## ScGe₂GaTe₅ (P3m1)
vdW-DF-cx results
E_f: -0.45 eV per atom